B3LYP-D4/C-PCM with 12 explicit outer waters run on [Cd(HSO4)(H2O)5]+ (solvent: water), octahedral, singlet, ligand bound by 1 sulfuryl O, protonated at sulfuryl O; ligand, in any protonation state: sulfate finished: mean bond length from Cd to the ligand's sulfuryl O = 2.362 Å, mean bond length from Cd to water = 2.328 Å, number of hydrogen bonds donated to the outer waters = 9, number of hydrogen bonds accepted from the outer waters = 4